Computed values

Within LAK on r2SCAN geometries, a Ga atom (bonded to 4 O; 3.24 Å from the defect) at an O vacancy (charge +2; the missing O was bonded to 1 In and 2 Zn; nearest metals In at 2.3 Å, Zn at 2.5 Å, Zn at 2.8 Å, Ga at 3.2 Å and Ga at 3.4 Å) in InGaZnO4 (amorphous, low density, 4.75 g/cm³) (remark: such values missed their lab check; a learned potential made the glass) is found to have a quadrupole coupling C_Q of ⁷¹Ga of 22.7 MHz.